compound & symmetry & theory & result \\
\hline
LiSe2SnTl & C2/m & r2SCAN+rVV10 & average Bader volume of Li 3.7 Å3; average Bader volume of Tl 30.8 Å3; average Bader volume of Sn 28.6 Å3; average Bader volume of Se 35.8 Å3 \\
Br8Na2NpSr & P2/m & r2SCAN+rVV10 & effective density of states in the valence band at 300 K 2.3e+20 cm⁻³; valence-band separation E_v1 − E_v2 within the VBM spin channel 0.11 eV; absolute VBM↑–VBM↓ separation 0.04 eV \\
Ir5Nb4Ti & P4/mmm & r²SCAN & C11 447 GPa; C12 141 GPa; C13 203 GPa; C33 445 GPa; C44 124 GPa; C66 57.8 GPa \\
C24H38Cu4I6N4O4 & P-1 & r2SCAN+rVV10 & calculated E_gap 1.60 eV \\